First-principles data

According to MACE-MPA-0 (machine-learned potential), Zr4Al [I4/m, tetragonal] has a lowest q = 0 optical phonon frequency ν_opt (minus sign if imaginary) of 59.68 cm-1.
According to PBEsol, Na2ScO6I [R-3, rhombohedral] has a lowest q = 0 optical phonon frequency ν_opt (minus sign if imaginary) of 71.58 cm-1.
According to PBEsol, Y2FeIrGa4 [Amm2, orthorhombic] (remark: not the ground state) has a lowest q = 0 optical phonon frequency ν_opt (minus sign if imaginary) of 66.82 cm-1.
At the PET-OMAD-S (machine-learned potential) level, Ti3Rh4Au [R-3m, rhombohedral] shows a lowest q = 0 optical phonon frequency ν_opt (minus sign if imaginary) of 83.45 cm-1.
According to PBEsol, BaIn2Te4 [P4/nbm, tetragonal] has a lowest q = 0 optical phonon frequency ν_opt (minus sign if imaginary) of 29.32 cm-1.
According to PBEsol, SrGa6 [P4/nbm, tetragonal] has a lowest q = 0 optical phonon frequency ν_opt (minus sign if imaginary) of -48.10 cm-1.
At the PBEsol level, Ag5Cu [Amm2] shows a lowest q = 0 optical phonon frequency ν_opt (minus sign if imaginary) of 60.63 cm-1.
At the PBEsol level, Y3Ni2AuIn3 [P-62m, hexagonal] shows a lowest q = 0 optical phonon frequency ν_opt (minus sign if imaginary) of 78.16 cm-1.
At the PET-OMat-S (machine-learned potential) level, Pt5Zn2Al [Pbam, orthorhombic] shows a lowest q = 0 optical phonon frequency ν_opt (minus sign if imaginary) of 38.16 cm-1.
At the SevenNet-l3i5 (machine-learned potential) level, La2RhPtP2 [P-6m2, hexagonal] shows a lowest q = 0 optical phonon frequency ν_opt (minus sign if imaginary) of 55.44 cm-1.
At the SevenNet-l3i5 (machine-learned potential) level, Mg2LaZn4 [I4/mmm] shows a lowest q = 0 optical phonon frequency ν_opt (minus sign if imaginary) of 39.10 cm-1.
At the PET-OMat-S (machine-learned potential) level, LaTa2Fe3 [P4/mmm, tetragonal] shows a lowest q = 0 optical phonon frequency ν_opt (minus sign if imaginary) of 51.26 cm-1.
At the MACE-MPA-0+D3(BJ) (machine-learned potential) level, Ba2SiO2S2 [P21/m, monoclinic] shows a lowest q = 0 optical phonon frequency ν_opt (minus sign if imaginary) of 46.01 cm-1.
According to PET-OMAD-S (machine-learned potential), CsYCdBr6 [P312, trigonal] has a lowest q = 0 optical phonon frequency ν_opt (minus sign if imaginary) of 27.31 cm-1.
At the PBEsol level, Sc3MnNi2 [P4/mmm] shows a lowest q = 0 optical phonon frequency ν_opt (minus sign if imaginary) of 105.5 cm-1.
At the PBEsol level, La2Rh2Pd [P4/mbm, tetragonal] shows a lowest q = 0 optical phonon frequency ν_opt (minus sign if imaginary) of 25.35 cm-1.